DFT results

HSE06 gives AlMg2CaSrLiN4 (#12) a calculated band gap E_g of 2.73 eV.
HSE06 predicts that SnO5S (#52) has an E_f of -1.41 eV/atom.
r2SCAN+U gives GdZn7Ni12O31F (Cm) a mean atomic volume of 9.9 Å3/atom.
r2SCANh gives PdZn8Ca7O16 (#31) a crystal density of 5.10 g/cm^3 and an energy relative to the most stable decomposition products of 80 meV per atom.
r2SCAN gives TaAlPbSrO6 (#216) an incompressibility of 190 GPa.
PBEsol predicts that the (221) AlReTi2 surface (#225) has a γ_surf of 2.51 J/m^2.
PBEsol gives IrCaSi (#62) a mean atomic volume of 17.5 Å3/atom.
r2SCAN gives the (01-11) Al3La2Si3 surface (#156) a γ_surf of 1.04 J/m^2.
r2SCAN gives the (102) surface of SrPd2As2 (P4/mmm) a γ_surf of 0.67 J/m^2.
r2SCAN+rVV10, harmonic predicts that SnP3 (#166) (element: Sn) has a single-axis r.m.s. atomic displacement √⟨u²⟩ of Sn at T = 298 K (r2SCAN meta-GGA) of 0.092 angstrom.
PBEsol predicts that the (011) WScC surface (#74) has a γ_surf of 2.25 J/m^2.
HSE06 gives Zn4Be2As3N9 (P21) a net magnetization of 0.00 Bohr magnetons per atom.
DD-r2SCANH with spin-orbit coupling predicts that cotunnite-type SnCl2 (Pnma) has a DD-r2SCANH minimum direct gap minus fundamental gap of 0.25 eV.
r2SCAN predicts that interstitial H in Tm2Pt (Pnma) (remark: 4f moments left out) has a binding energy of a single interstitial H atom of 0.51 eV, a volume change on inserting one H atom of 0.9 Å^3 and a net cell magnetic moment change ΔM for one added H atom of 0.00 μ_B.
RPBE gives the (210) TlPdAc surface (#62) an adsorption energy of atomic carbon at the GGA-RPBE level of 3.33 eV, an E_ads of CH3 (RPBE) of 0.80 eV and a RPBE adsorption energy difference ΔE_C − ΔE_CH3 of 2.54 eV.
r2SCAN+U gives InMn2SbO6 (#146) (elements: metals) a formation energy E_f of the most favorable swap defect between two different elements of 0.18 eV.
r2SCAN gives the (111) surface of AgMg8Cd7Te16 (P-4) a γ_surf of 0.44 J/m^2.
r2SCAN+U+rVV10 predicts that V2OF8 (Cc) has a sliding energy barrier of 1.51 meV/Å^2.
r2SCAN predicts that the (111) surface of CaLa4O6 (C2/m) has a γ_surf of 0.55 J/m^2.
r2SCAN+rVV10 predicts that Bi7Na3K3Te14 (#156) has a mean atomic volume of 34.3 Å3/atom.
r2SCAN gives MgLa2Si2 (#127) an average energy of a set of vacancies of 2.07 eV.
r2SCAN+rVV10 gives the (0001) surface of MgWN2 (P63/mmc) an E_vac − E_VBM of 3.77 eV.
r2SCAN gives a neutral vacant In site in InAuY2 (#225) a vacancy-induced change in total magnetic moment of 0.00 μ_B.
a learned potential (on structures that it relaxed and DFT didn't) predicts that Pt3NiCdO8 (#166) (ion: Cu, by: interstitial, directions: 1) has a ML-potential diffusion barrier for interstitial copper along the most favourable path of 1.44 eV.
r2SCAN+rVV10 predicts that Bi3Ba5O (#140) has an E_f of -1.59 eV/atom.
LDA against the same mixture relaxed again predicts that V3NbO10 (#4) (compare: mixture) has a formation energy with respect to competing phases (LDA) of 19 meV per atom.
r2SCAN gives the (10-10) CuSr3Ba3Sb2 surface (#189) a WF of 2.03 eV.
r2SCAN gives MgZr3N4 (P63/mmc) a Wulff shape elongation of 1.15, a particle flatness (Wulff model) of 1, a fractional area of the dominant set of symmetry-equivalent faces on the Wulff polyhedron of 32 %, an average surface energy γ_avg of the Wulff particle of 2.01 J/m^2, an energy of formation of a 5 nm nanocrystal of -1.602 eV/atom and a sphericity of the Wulff shape of 0.95.
r2SCAN gives Pb2Hf2N (#164) a mean atomic volume of 21.6 Å3/atom.
r2SCAN gives the (151) Ni9Si surface (#65) a WF of 4.94 eV.
r2SCAN predicts that Zn47Cr15Sn2N64 (Cm) has a crystal density of 5.66 g/cm^3, an energy relative to the most stable decomposition products of 17 meV per atom and a cohesive energy per atom of 3.64 eV/atom.
r2SCAN+rVV10 gives the (100) InLiI2 surface (#122) (remark: perhaps lowered by a distortion) a γ_surf of 0.23 J/m^2.